Computed values

monoclinic Li2HgGeS2Te2 [C2, no. 5] | r²SCAN | ΔHf -0.69 eV per atom
monoclinic Au2CdSiSeS2Te [Cm, no. 8] | HSE | calculated band gap Eg 0.97 eV
orthorhombic SrPb3Se4 [Cmmm, no. 65] | GGA-PBEsol | elastic Debye temperature θD 209.7 K
tetragonal CaLiBi [I4/mmm, no. 139] | r²SCAN+SOC | density of electronic states g(E) within roughly 0.2 eV on either side of the Fermi level 0.191 states/eV per atom
orthorhombic Ru3RhAu4 [C222, no. 21] | WC | density of electronic states g(E) within roughly 0.4 eV on either side of the Fermi level 1.223 states/eV per atom | excess enthalpy over a mechanical mixture of I41/amd RhAu and I41/amd RuAu 8.109 meV atom⁻¹
monoclinic Ba2SrPbTe2S2 [P2/m, no. 10] | GGA-PBEsol | direction-averaged optical dielectric constant 7.322 | direction-averaged n(0) 2.706
orthorhombic MgGaNO [Pca21, no. 29] | GGA-PBEsol | ΔHf -1.55 eV per atom
chalcostibite CuSbS2 [Pnma, no. 62], +2.4% uniaxial strain along [100] | r²SCAN | calculated direct band gap 0.982 eV; vs experiment: unstrained CuSbS2 (Pnma): smallest direct gap = 1.6 eV (300 K, optical absorption)